Simulation summary

## Nb3Se2 (I4/mmm)
isotropic Eliashberg theory in r2SCAN results
superconducting critical temperature Tc from the isotropic Eliashberg equations: 0.3 K

## Rh3MgH (Pm-3m)
r²SCAN results
ρ: 9.34 g/cm³
E_hull (compound itself excluded from the hull): 34 meV/atom
cohesive energy of the solid: 4.32 eV per atom
electronic DOS g(EF): 0.48 per eV per atom

## Sc3BiS6 (Fdd2)
r2SCAN+rVV10 results
B0: 55 GPa

## MgGeP2 (I-42d)
AMSET without the carriers' screening of phonons (r2SCAN's bands fitted to HSE06's, with spin-orbit coupling) results
hole mobility at 900 K (AMSET): 22 cm² V⁻¹ s⁻¹
p-type PF_max (AMSET, 900 K): 24.5 μW/(cm K²)
Seebeck coefficient calculated with AMSET at 900 K and a hole concentration of 10¹⁹ cm⁻³: 463 μV K⁻¹
figure of merit zT at 900 K and optimal hole doping, using an assumed value of κl: 1.13
second-best-axis μp at 900 K computed with AMSET: 21 cm² V⁻¹ s⁻¹
intrinsic hole–polar-phonon scattering rate at 900 K: 96.0 per ps

## antimony sesquioxide (Sb2O3) (P2_12_12_1)
an independent-particle absorption spectrum (r2SCAN, shifted to HSE06's gap) results
calculated blueshift of the optical absorption onset from the electronic band gap: 0.45 eV
birefringence at a wavelength of 589 nm: 0.049
refractive index n (λ = 589 nm): 2.38
experiment: Sb2O3 (phase not stated): refractive index = 2.09; Sb2O3 (valentinite, Pccn): size of the birefringence = 0.17 (single crystal)

## Ba3Si6O12N2 (P-3), (0001)-oriented surface
r²SCAN results
remark: may be polar
specific surface energy: 1.3 J/m2

## calcium selenate (CaSeO4) (Pbcn), (001)-oriented surface
r²SCAN results
specific surface energy: 0.2 J/m2

## Cu3AsSe4 (I-42m)
r²SCAN results
modulus of rigidity (G): 26 GPa
Young's modulus of elasticity: 70 GPa
experiment: shear modulus = 25.2 GPa (298 K, ultrasound), Young's modulus = 70 GPa (298 K)

## AuRb3Si4 (Pmmn)
r²SCAN results
magnetic moment per atom: 0.0 Bohr magnetons per atom

## Ba2RhZn (P63/mmc)
phonons alone in r2SCAN, at 300 K results
electron MFP at room temperature (r²SCAN, incl. SOC correction if any): 4.0 nm
phonon contribution to the electrical resistivity at room temperature: 53.93 μΩ·cm

## Cd2CaSe3 (Cc)
r²SCAN results
B0: 45 GPa

## ferrous molybdate (FeMoO4) (P-1)
HSE06 results
calculated smallest valence-to-conduction band separation at the same k-point: 2.00 eV

## zinc-blende aluminium antimonide, carriers: electrons
HSE06 with spin-orbit coupling where it matters, at 300 K results
electron density-of-states effective mass (HSE06): 1.36 m0

## SnHgBa (P6_3/mmc)
r2SCAN+rVV10 results
ρ: 7.58 g/cm³
E_hull (compound itself excluded from the hull): -26 meV/atom
cohesive energy of the solid: 2.86 eV per atom
electronic DOS g(EF): 0.08 per eV per atom

## Ba3NF3 (Pm-3m)
HSE06 results
calculated E_gap: 1.6 eV

## C5A3 (C5A3)
r2SCAN0 results
formation energy: -3.4 eV per atom

## Al3SmBr12 (P3_121), (10-11)-oriented surface
r2SCAN+rVV10 results
specific surface energy: 0.2 J/m2

## Sn2RhNiCa2 (Pmc2_1)
r²SCAN results
mean atomic volume: 21 Å³/atom

## Al4GeO8 (C2/m)
a photodiode's simulation (drift-diffusion, with HSE06's gap and AMSET on r2SCAN's bands) results
photodetector bandwidth: 0.84 GHz
efficiency-bandwidth product: 0.13 GHz
saturation current density J_sat: 197.6 A/cm²
quantum efficiency at a wavelength of 193 nm: 16 %

## barium tetrafluoroborate (Ba(BF4)2) (C2/m)
r2SCAN+rVV10 results
formation energy: -3.5 eV per atom

## GdCrTeO6 (P-31c)
r2SCAN+U results
remark: without scattering by spins
κph,a (300 K, r2SCAN+U BTE): 10.91 W m-1 K-1
r2SCAN+U phonon thermal conductivity in the b direction at room temperature from the Boltzmann transport equation: 10.91 W m-1 K-1
phonon thermal conductivity in the c direction at room temperature from the BTE with r2SCAN+U force constants: 8.90 W m-1 K-1
largest principal value of the r2SCAN+U BTE lattice thermal conductivity tensor at room temperature: 10.91 W m-1 K-1
average lattice thermal conductivity of the isotopically pure crystal at room temperature (BTE, r2SCAN+U): 10.41 W m-1 K-1

## tetragonal lithium metaborate
AMSET without the carriers' screening of phonons (r2SCAN's bands fitted to HSE06's, with spin-orbit coupling) results
relative contribution of polar optical phonons to electron scattering in the pure crystal at room temperature: 77 %
n-type power factor anisotropy at room temperature (AMSET, best-axis peak over worst-axis value at the same doping): 1.2
(S²σ)_max along the best-performing axis (n-type, T = 300 K, AMSET): 3.9 μW/(cm K²)
σ (AMSET, ne = 10¹⁹ cm⁻³, T = 300 K): 94 S/cm
μe (n = 10¹⁹ cm⁻³, 300 K, AMSET): 59 cm² V⁻¹ s⁻¹

## GaLa2As (Cmcm)
r²SCAN results
magnetic moment per atom: 0.0 Bohr magnetons per atom

## InGd3O6 (R-3), (21-34)-oriented surface
r²SCAN results
valence band maximum below the vacuum level: 4.7 eV

## BiBeHf (P4/nmm), (112)-oriented surface
r2SCAN+rVV10 results
remark: perhaps lowered by a distortion
specific surface energy: 0.4 J/m2

## NbAl2LiO6 (R3)
r²SCAN results
formation energy: -3.0 eV per atom

## tetragonal barium tungsten oxide
HSE06 results
magnetic moment per atom: 0.0 Bohr magnetons per atom

## Al2Ni6Y3 (Im-3m), (110)-oriented surface, treated as non-magnetic
r²SCAN results
specific surface energy: 1.5 J/m2

## CaTiB2O6 (R-3)
r2SCAN+U+rVV10 results
mean atomic volume: 10 Å³/atom

## calcite-type iron(III) borate
HSE06 with independent particles, at long wavelengths results
HSE06 independent-particle birefringence in the long-wavelength limit: 0.062
independent-particle refractive index n(λ → ∞) from the HSE06 band structure: 1.99
experiment: refractive index = 2.1 (calcite type, single crystal, at 525 nm)

## orthorhombic zinc silicon nitride, wavelength: 248, thickness: 2000, diameter: 80, bias: 5, gap: HSE06, bands: semilocal, electron mobility: 10000
AMSET (on r2SCAN's bands) results
remark: with an input set by hand
hole mobility in the photodiode: 40.2 cm² V⁻¹ s⁻¹

## W2TiSi6 (C222)
r²SCAN results
percentage of the positive CTE contribution offset by negative-Grüneisen modes at room temperature (r2SCAN): 0.00 %
fully quasi-harmonic mean linear thermal expansivity at room temperature computed with r2SCAN: 7.4 ppm/K
thermal expansion mismatch (r2SCAN mean αL at room temperature vs. 21 × 10⁻⁶/K): 13.8 ppm/K